Ti$_{3}$MoSi$_{4}$ [Pm, No. 6] | DFT-LDA | average DOS within approximately ±0.4 eV of the Fermi level: 0.591 states/eV per atom
Li$_{3}$Ag$_{3}$Sn$_{2}$ [Pmmm, No. 47], Au substitutional on Li (Au$_{\mathrm{Li}}$) (next to 6 Ag, 2 Li and 4 Sn), 1 in 12 | GGA-PBE | average DOS within approximately ±0.4 eV of the Fermi level: 0.295 states/eV per atom
ordered Si$_{0.5}$Sn$_{0.5}$ [I$\bar{4}$m2, No. 119] | MS2 | average DOS within approximately ±0.4 eV of the Fermi level: 0.086 states/eV per atom
Cd$_{4}$Mg$_{2}$S$_{3}$Se$_{3}$ [P$\bar{3}$m1, No. 164] | MS2 (remark: doubtful: the average over energy may be far from the value at the Fermi level itself, and can even change the other way) | average DOS within approximately ±0.4 eV of the Fermi level: 0.045 states/eV per atom